Calculated properties

Al1 Cd2 In3 Se8 in R-3m by MACE-MPA-0+D3(BJ) (machine-learned potential) => elastic stiffness coefficient c44 14.12 GPa, Hill-averaged Poisson ratio 0.373, longitudinal acoustic velocity (polycrystalline average) 3.701 km/s, polycrystalline shear wave velocity 1.664 km/s, elastic Debye temperature θD 190.1 K
Au3 Ba2 in R-3m by MACE-MPA-0 (machine-learned potential) => elastic stiffness coefficient c44 16.32 GPa, Hill-averaged Poisson ratio 0.318, longitudinal acoustic velocity (polycrystalline average) 2.392 km/s, polycrystalline shear wave velocity 1.236 km/s, elastic Debye temperature θD 127.8 K
ScTiFe2 in P4/mmm by PET-OMat-S (machine-learned potential) => elastic stiffness coefficient c44 46.72 GPa, Hill-averaged Poisson ratio 0.314, longitudinal acoustic velocity (polycrystalline average) 5.984 km/s, polycrystalline shear wave velocity 3.118 km/s, elastic Debye temperature θD 431.2 K
MgMn7S4Se4 in P3m1 by PET-OMat-S (machine-learned potential) (remark: not the ground state) => elastic stiffness coefficient c44 14.98 GPa, Hill-averaged Poisson ratio 0.351, longitudinal acoustic velocity (polycrystalline average) 4.500 km/s, polycrystalline shear wave velocity 2.155 km/s, elastic Debye temperature θD 249.0 K
BeHg2Se2Te in P3m1 by PBEsol => elastic stiffness coefficient c44 17.53 GPa, Hill-averaged Poisson ratio 0.340, longitudinal acoustic velocity (polycrystalline average) 3.290 km/s, polycrystalline shear wave velocity 1.621 km/s, elastic Debye temperature θD 181.8 K
Au1 Cu2 In2 Ni1 Zr2 in P-4m2 by PET-OMat-S (machine-learned potential) => elastic stiffness coefficient c44 67.87 GPa, Hill-averaged Poisson ratio 0.336, longitudinal acoustic velocity (polycrystalline average) 4.338 km/s, polycrystalline shear wave velocity 2.154 km/s, elastic Debye temperature θD 278.7 K
Cd5 Cu1 O6 in P31m by SevenNet-l3i5 (machine-learned potential) => elastic stiffness coefficient c44 17.02 GPa, Hill-averaged Poisson ratio 0.421, longitudinal acoustic velocity (polycrystalline average) 4.369 km/s, polycrystalline shear wave velocity 1.616 km/s, elastic Debye temperature θD 215.9 K
Mg2 O6 Sn1 Zr1 in R3 by rigid-ion Morse (force field) => elastic stiffness coefficient c44 110.3 GPa, Hill-averaged Poisson ratio 0.274, longitudinal acoustic velocity (polycrystalline average) 7.823 km/s, polycrystalline shear wave velocity 4.363 km/s, elastic Debye temperature θD 641.1 K
TaAg3 in Fm-3m by PET-OMAD-S (machine-learned potential) => elastic stiffness coefficient c44 91.81 GPa, Hill-averaged Poisson ratio 0.410
Br4 Cl2 Cs2 S1 in I4/mmm by PET-OMat-S+D3(BJ) (machine-learned potential) => elastic stiffness coefficient c44 8.34 GPa, Hill-averaged Poisson ratio 0.264, longitudinal acoustic velocity (polycrystalline average) 2.371 km/s, polycrystalline shear wave velocity 1.342 km/s, elastic Debye temperature θD 139.0 K
Gd1 La1 O3 in P63/mmc by MACE-MPA-0 (machine-learned potential) => elastic stiffness coefficient c44 42.00 GPa, Hill-averaged Poisson ratio 0.349, longitudinal acoustic velocity (polycrystalline average) 5.032 km/s, polycrystalline shear wave velocity 2.420 km/s, elastic Debye temperature θD 311.4 K
BaPt in P63/mmc by r²SCAN => elastic stiffness coefficient c44 15.93 GPa, Hill-averaged Poisson ratio 0.344, longitudinal acoustic velocity (polycrystalline average) 2.967 km/s, polycrystalline shear wave velocity 1.445 km/s, elastic Debye temperature θD 154.7 K
F1 Ir1 Se1 in P3m1, with the lattice vectors of IrSF by LDA (remark: doubtful: it relaxed to a cell whose proportions differ from the given one's by over 8%) => elastic stiffness coefficient c44 63.90 GPa, Hill-averaged Poisson ratio 0.369
CuIn3As2S2 in P-4m2 by PBEsol => elastic stiffness coefficient c44 32.25 GPa, Hill-averaged Poisson ratio 0.331, longitudinal acoustic velocity (polycrystalline average) 4.288 km/s, polycrystalline shear wave velocity 2.157 km/s, elastic Debye temperature θD 248.7 K
Nb1 Ni2 V3 in P4/mmm by SevenNet-l3i5 (machine-learned potential) => elastic stiffness coefficient c44 51.35 GPa, Hill-averaged Poisson ratio 0.407
Pd4 W1 in I4/m by SevenNet-l3i5 (machine-learned potential) => elastic stiffness coefficient c44 72.30 GPa, Hill-averaged Poisson ratio 0.374, longitudinal acoustic velocity (polycrystalline average) 4.532 km/s, polycrystalline shear wave velocity 2.030 km/s, elastic Debye temperature θD 275.3 K
B2 Ga1 P2 Sb1 in P3m1 by PET-OMAD-S (machine-learned potential) => elastic stiffness coefficient c44 62.83 GPa, Hill-averaged Poisson ratio 0.240, hardness (Vickers, empirical estimate) 10.04 GPa, longitudinal acoustic velocity (polycrystalline average) 6.459 km/s, polycrystalline shear wave velocity 3.778 km/s, elastic Debye temperature θD 491.5 K
YWO4 in I41/a by PET-MAD-S 1.6 (machine-learned potential) => elastic stiffness coefficient c44 51.10 GPa, Hill-averaged Poisson ratio 0.404, longitudinal acoustic velocity (polycrystalline average) 5.116 km/s, polycrystalline shear wave velocity 2.056 km/s, elastic Debye temperature θD 298.3 K
Ga1 Li1 Ni1 Ru1 in F-43m by PBEsol => elastic stiffness coefficient c44 92.36 GPa, Hill-averaged Poisson ratio 0.322, longitudinal acoustic velocity (polycrystalline average) 5.495 km/s, polycrystalline shear wave velocity 2.813 km/s, elastic Debye temperature θD 409.3 K
Al1 Ta1 Ti2 in P4/mmm by PET-OMat-S (machine-learned potential) => elastic stiffness coefficient c44 90.13 GPa, Hill-averaged Poisson ratio 0.352
La1 Mn1 N1 Si1 in P4/nmm by PET-OMat-S (machine-learned potential) => elastic stiffness coefficient c44 71.52 GPa, Hill-averaged Poisson ratio 0.288, longitudinal acoustic velocity (polycrystalline average) 5.988 km/s, polycrystalline shear wave velocity 3.268 km/s, elastic Debye temperature θD 433.1 K
Hf5 Pd2 in I4/mmm by PET-OMat-S (machine-learned potential) => elastic stiffness coefficient c44 66.28 GPa, Hill-averaged Poisson ratio 0.316, longitudinal acoustic velocity (polycrystalline average) 3.612 km/s, polycrystalline shear wave velocity 1.872 km/s, elastic Debye temperature θD 228.7 K
Ba3 Ca1 Ge2 O9 in P-3m1 by MACE-MPA-0 (machine-learned potential) => elastic stiffness coefficient c44 49.48 GPa, Hill-averaged Poisson ratio 0.292, longitudinal acoustic velocity (polycrystalline average) 5.225 km/s, polycrystalline shear wave velocity 2.832 km/s, elastic Debye temperature θD 388.5 K
Al1 Co2 Hf2 In1 Ir2 in P-4m2 by PET-OMat-S (machine-learned potential) => elastic stiffness coefficient c44 96.00 GPa, Hill-averaged Poisson ratio 0.339, longitudinal acoustic velocity (polycrystalline average) 4.465 km/s, polycrystalline shear wave velocity 2.205 km/s, elastic Debye temperature θD 294.3 K